At the HSE06//r2SCAN+rVV10 level, the reaction NH2(surface) + 1/2 Br2(g) → Br(surface) + 1/2 N2(g) + H2(g) on GaN(0001) with 75% of the surface Ga atoms terminated by NH2 and 25% by NH3, after replacement of 5.7 NH2/nm² with Br (simulation cell with a 1.05 nm² cross-section parallel to the surface) (remark: not checked against measurements; a rebuilt layer, which a real surface needn't reach; the polar slab has an unscreened field) shows an avg. reaction energy, zero to current coverage of -0.40 eV. According to r2SCAN+rVV10, the reaction O(surface) + 2 HF(g) → 2 F(surface) + H2O(g) on anatase TiO2(101), fluorinated (5.2 terminal + 5.2 bridging F nm⁻²), with 3.4 O nm⁻² each exchanged for 2 F (simulation cell with a 1.16 nm² cross-section parallel to the surface) (remark: not checked against measurements; a rebuilt layer, which a real surface needn't reach) has an avg. reaction energy, zero to current coverage of -0.81 eV and an incremental reaction energy, averaged from 2.6 per nm² up to this coverage of -0.89 eV. At the RPBE//r2SCAN+rVV10 level, the reaction H(surface) + 1/2 Cl2(g) → Cl(surface) + 1/2 H2(g) on H-passivated 4H-SiC(0001), one H per surface Si, after H→Cl exchange of 6.1 atoms per nm² (simulation cell with a 0.98 nm² cross-section parallel to the surface) (remark: r2SCAN+rVV10 missed its lab check on metals; on the hexagonally stacked one of this polytype's two terraces) shows an avg. reaction energy, zero to current coverage of -1.36 eV. At the (RPA+rSE)@PBEsol//r2SCAN+rVV10 level, the reaction O(surface) + 2 HCl(g) → 2 Cl(surface) + H2O(g) on SiO2(0001) (α-quartz, initially bare, Si-O-Si terminated) after O → 2 Cl substitution at 1.4 sites/nm² (simulation cell with a 1.44 nm² cross-section parallel to the surface) (remark: not checked against measurements; a rebuilt layer, which a real surface needn't reach) shows an avg. reaction energy, zero to current coverage of 0.27 eV. At the rev-vdW-DF2//r2SCAN+rVV10 level, the reaction 1/2 I2(g) → I(surface) on I-covered Ru(10-10) at a coverage of 13.1 I atoms/nm², starting from the clean surface (simulation cell with a 0.92 nm² cross-section parallel to the surface) (remark: r2SCAN+rVV10 missed its lab check; a rebuilt layer, which a real surface needn't reach; its electronic state is in doubt; r2SCAN+rVV10's magnetism here may be an artefact) shows an avg. reaction energy, zero to current coverage of -1.21 eV and an incremental reaction energy, averaged from 8.7 per nm² up to this coverage of 0.24 eV. At the RPBE//r2SCAN+rVV10 level, the reaction 1/2 Cl2(g) → Cl(surface) on initially adsorbate-free CoSi2(111) with an outermost Si-Co-Si trilayer, bearing 3.6 adsorbed Cl atoms per nm² (simulation cell with a 1.10 nm² cross-section parallel to the surface) (remark: not checked against measurements) shows an avg. reaction energy, zero to current coverage of -1.55 eV and an incremental reaction energy, averaged from 0.9 per nm² up to this coverage of -1.58 eV. According to rev-vdW-DF2//r2SCAN+rVV10, the reaction Cl(g) → Cl(surface) on initially unpassivated In0.5Ga0.5As(110) with chlorine adsorbed to an areal density of 11.0 atoms/nm² (simulation cell with a 1.46 nm² cross-section parallel to the surface) (remark: r2SCAN+rVV10 missed its lab check on metals; a rebuilt layer, which a real surface needn't reach; the alloy is an ordered stand-in) has an avg. reaction energy, zero to current coverage of -2.98 eV. At the rev-vdW-DF2//r2SCAN+rVV10 level, the reaction 1/2 N2(g) → N(surface) on initially bare Rh(111), after adsorbing 12.1 N per nm² (0.75 nm² cell) (remark: r2SCAN+rVV10 missed its lab check; a rebuilt layer, which a real surface needn't reach; r2SCAN+rVV10's magnetism here may be an artefact) shows an avg. reaction energy, zero to current coverage of 0.33 eV and an incremental reaction energy, averaged from 8.0 per nm² up to this coverage of 0.99 eV. At the RPBE//r2SCAN+rVV10 level, the reaction HCl(g) → Cl(surface) + 1/2 H2(g) on Cl-adsorbed Si(111) (θ = 7.8 Cl/nm², clean starting surface: 2×2 with adatoms and rest atoms) (simulation cell with a 1.53 nm² cross-section parallel to the surface) (remark: r2SCAN+rVV10 missed its lab check on metals; a rebuilt layer, which a real surface needn't reach) shows an avg. reaction energy, zero to current coverage of -1.30 eV. At the r2SCAN+rVV10 level, the reaction 1/2 H2(g) → H(surface) on initially bare Ir(111), after adsorbing 11.8 H per nm² (0.76 nm² cell) (remark: this method missed its lab check) shows an avg. reaction energy, zero to current coverage of -0.57 eV and an incremental reaction energy, averaged from 7.9 per nm² up to this coverage of -0.58 eV. According to RPBE//r2SCAN+rVV10, the reaction HF(g) → F(surface) + 1/2 H2(g) on F/c-TaN(100) (cubic phase) with 15.6 F atoms nm⁻² adsorbed on the originally clean surface (simulation cell with a 0.77 nm² cross-section parallel to the surface) (remark: not checked against measurements; a rebuilt layer, which a real surface needn't reach; r2SCAN+rVV10's magnetism here may be an artefact; the slab may be too thin; the starting surface has a lower form) has an avg. reaction energy, zero to current coverage of -1.55 eV. According to RPBE//r2SCAN+rVV10, the reaction H(surface) + HF(g) → F(surface) + H2(g) on mixed H/F-terminated Ge(100)-(2×1), made from the one-H-per-dimer-atom surface by replacing 1.6 H per nm² with F (simulation cell with a 1.28 nm² cross-section parallel to the surface) (remark: r2SCAN+rVV10 missed its lab check on metals) has an avg. reaction energy, zero to current coverage of -0.29 eV and an incremental reaction energy, averaged from 0.8 per nm² up to this coverage of -0.31 eV. According to rev-vdW-DF2//r2SCAN+rVV10, the reaction NH2(surface) + HBr(g) → Br(surface) + NH3(g) on β-Si3N4(10-10) with 4.5 NH2 and 4.5 NH per nm², after replacing 0.8 NH2 per nm² by Br (1.32 nm² cell) (remark: not checked against measurements) has an avg. reaction energy, zero to current coverage of -0.21 eV. At the RPBE//r2SCAN+rVV10 level, the reaction HBr(g) → HBr(surface, split or whole) on initially bare monoclinic HfO2(-111), after adsorbing 6.9 HBr per nm² (1.31 nm² cell) (remark: not checked against measurements; a rebuilt layer, which a real surface needn't reach) shows an incremental reaction energy, averaged from 5.3 per nm² up to this coverage of 0.19 eV. According to RPA@PBEsol//r2SCAN+rVV10, the reaction 1/2 Br2(g) → Br(surface) on initially unpassivated InP(110) with bromine adsorbed to an areal density of 10.9 atoms/nm² (simulation cell with a 1.47 nm² cross-section parallel to the surface) (remark: r2SCAN+rVV10 missed its lab check on metals; a rebuilt layer, which a real surface needn't reach) has an avg. reaction energy, zero to current coverage of -1.26 eV. According to rev-vdW-DF2//r2SCAN+rVV10, the reaction O(surface) + F2(g) → 2 F(surface) + 1/2 O2(g) on rearranged form of fluorinated hexagonal La2O3(0001), with F, after replacing 5.0 O per nm² by 2 F each (simulation cell with a 1.20 nm² cross-section parallel to the surface) (remark: not checked against measurements) has an avg. reaction energy, zero to current coverage of -5.19 eV. At the r2SCAN+rVV10 level, the reaction HCl(g) → Cl(surface) + 1/2 H2(g) on Cl-covered Au(100) at a coverage of 11.9 Cl atoms/nm², starting from the clean surface (simulation cell with a 1.34 nm² cross-section parallel to the surface) (remark: this method missed its lab check; a rebuilt layer, which a real surface needn't reach) shows an avg. reaction energy, zero to current coverage of -0.06 eV. According to RPBE//r2SCAN+rVV10, the reaction 1/2 F2(g) → F(surface) on F-covered Ag(111) at a coverage of 1.2 F atoms/nm², starting from the clean surface (simulation cell with a 0.86 nm² cross-section parallel to the surface) (remark: r2SCAN+rVV10 missed its lab check) has an avg. reaction energy, zero to current coverage of -2.24 eV. At the r2SCAN+rVV10 level, the reaction Br(g) → Br(surface) on initially unpassivated GaAs(110) with bromine adsorbed to an areal density of 1.5 atoms/nm² (simulation cell with a 1.35 nm² cross-section parallel to the surface) (remark: this method missed its lab check on metals) shows an avg. reaction energy, zero to current coverage of -2.64 eV. According to RPBE//r2SCAN+rVV10, the reaction H(surface) + HBr(g) → Br(surface) + H2(g) on diamond(100)-(2×1), with one H on each dimer atom, after replacing 15.8 H per nm² by Br (1.01 nm² cell) (remark: r2SCAN+rVV10 missed its lab check on metals; a rebuilt layer, which a real surface needn't reach) has an avg. reaction energy, zero to current coverage of 2.39 eV and an incremental reaction energy, averaged from 11.9 per nm² up to this coverage of 3.87 eV. At the r2SCAN+rVV10 level, the reaction O(surface) + 2 HCl(g) → 2 Cl(surface) + H2O(g) on originally bare (010) face of alpha-MoO3 with 3.1 oxygen atoms removed per square nanometer and 2 Cl put in place of each (simulation cell with a 1.29 nm² cross-section parallel to the surface) (remark: not checked against measurements; a rebuilt layer, which a real surface needn't reach; the slab may be too thin) shows an avg. reaction energy, zero to current coverage of -0.02 eV and an incremental reaction energy, averaged from 1.5 per nm² up to this coverage of -0.32 eV. At the rev-vdW-DF2//r2SCAN+rVV10 level, the reaction S(g) → S(surface) on initially bare Mo(211), after adsorbing 1.0 S per nm² (0.97 nm² cell) (remark: r2SCAN+rVV10 missed its lab check; r2SCAN+rVV10's magnetism here may be an artefact) shows an avg. reaction energy, zero to current coverage of -5.99 eV. At the rev-vdW-DF2//r2SCAN+rVV10 level, the reaction HF(g) → HF(surface, split or whole) on AlN(0001) with F:Al(top) = 3:4 after 2.0 HF per nm² have adsorbed (simulation cell with a 1.00 nm² cross-section parallel to the surface) (remark: not checked against measurements; a rebuilt layer, which a real surface needn't reach; the polar slab has an unscreened field) shows an avg. reaction energy, zero to current coverage of -1.85 eV and an incremental reaction energy, averaged from 1.0 per nm² up to this coverage of -2.19 eV. According to rev-vdW-DF2//r2SCAN+rVV10, the reaction 1/2 F2(g) → F(surface) on initially bare HfN(100), after adsorbing 9.8 F per nm² (0.81 nm² cell) (remark: not checked against measurements; a rebuilt layer, which a real surface needn't reach; r2SCAN+rVV10's magnetism here may be an artefact) has an avg. reaction energy, zero to current coverage of -4.88 eV and an incremental reaction energy, averaged from 7.4 per nm² up to this coverage of -4.68 eV. According to r2SCAN+rVV10, the reaction 1/2 F2(g) → F(surface) on initially unpassivated ZrN(100) with fluorine adsorbed to an areal density of 9.5 atoms/nm² (simulation cell with a 0.84 nm² cross-section parallel to the surface) (remark: not checked against measurements; a rebuilt layer, which a real surface needn't reach; its electronic state is in doubt) has an avg. reaction energy, zero to current coverage of -4.95 eV and an incremental reaction energy, averaged from 7.2 per nm² up to this coverage of -4.82 eV. At the r2SCAN+rVV10 level, the reaction N(surface) + 3 HCl(g) → 3 Cl(surface) + NH3(g) on VN(100), initially unterminated, after 3.0 N/nm² were exchanged for 3 Cl each (simulation cell with a 0.67 nm² cross-section parallel to the surface) (remark: not checked against measurements; a rebuilt layer, which a real surface needn't reach; its electronic state is in doubt) shows an avg. reaction energy, zero to current coverage of -3.06 eV and an incremental reaction energy, averaged from 1.5 per nm² up to this coverage of -3.17 eV. At the r2SCAN+rVV10 level, the reaction S(g) → S(surface) on S-covered W(110) at a coverage of 14.2 S atoms/nm², starting from the clean surface (simulation cell with a 0.85 nm² cross-section parallel to the surface) (remark: this method missed its lab check; a rebuilt layer, which a real surface needn't reach) shows an avg. reaction energy, zero to current coverage of -5.06 eV. According to r2SCAN+rVV10, the reaction HF(g) → F(surface) + 1/2 H2(g) on initially bare Nb(110), after adsorbing 9.8 F per nm² (0.92 nm² cell) (remark: this method missed its lab check) has an avg. reaction energy, zero to current coverage of -2.33 eV. At the HSE06//r2SCAN+rVV10 level, the reaction HF(g) → HF(surface, split or whole) on rearranged fluorinated wurtzite ZnO(10-10) with surface F, after HF adsorption to a coverage of 4.5 nm⁻² (simulation cell with a 1.34 nm² cross-section parallel to the surface) (remark: not checked against measurements; a rebuilt layer, which a real surface needn't reach) shows an avg. reaction energy, zero to current coverage of -0.66 eV and an incremental reaction energy, averaged from 3.0 per nm² up to this coverage of -1.14 eV. At the HSE06//r2SCAN+rVV10 level, the reaction O(g) → O(surface) on clean Si0.5Ge0.5(100)-p(2×2) with asymmetric dimers after uptake of 13.1 O/nm² (simulation cell with a 1.23 nm² cross-section parallel to the surface) (remark: r2SCAN+rVV10 missed its lab check on metals; a rebuilt layer, which a real surface needn't reach; one random arrangement of the alloy) shows an avg. reaction energy, zero to current coverage of -6.73 eV. According to HSE06//r2SCAN+rVV10, the reaction O(surface) + 2 HBr(g) → 2 Br(surface) + H2O(g) on initially bare C-type (bixbyite) Y2O3(111) after 2-for-1 substitution of Br for O at 1.5 O sites per square nanometer (simulation cell with a 1.94 nm² cross-section parallel to the surface) (remark: not checked against measurements) has an avg. reaction energy, zero to current coverage of -3.53 eV and an incremental reaction energy, averaged from 0.5 per nm² up to this coverage of -3.44 eV. According to r2SCAN+rVV10, the reaction 1/2 N2(g) → N(surface) on rearranged form of bare C54-TiSi2(001), after adsorbing 11.5 N per nm² (simulation cell with a 1.57 nm² cross-section parallel to the surface) (remark: not checked against measurements; a rebuilt layer, which a real surface needn't reach) has an avg. reaction energy, zero to current coverage of -1.71 eV and an incremental reaction energy, averaged from 7.7 per nm² up to this coverage of -1.82 eV.